When BaSiCl6 in Fm-3m is calculated with DFT-HSE06, the volumetric mass density is 2.164 g/cm³, the average nearest-neighbor distance ⟨dNN⟩ is 2.314 angstrom, the unit-cell parameter a is 10.51 angstrom and the average distance from the Cl site to its first coordination shell is 2.210 angstrom.